r2SCAN run on Al1 Ta4 Ti1 W2 (#123), superlattice with 2/2 periodicity finished: cell volume per atom = 17.0 Å³ per atom
HSE06 run on MgCdS2 (I-42d) finished: cell volume per atom = 24.0 Å³ per atom
PBEsol run on Br3 I3 Rb2 Zr1 (#166), superlattice with 2/2 periodicity finished: cell volume per atom = 38.1 Å³ per atom
r2SCAN run on Al1 Co1 Ni1 Y1 Zr1 (#25), superlattice with 2/2 periodicity finished: cell volume per atom = 17.1 Å³ per atom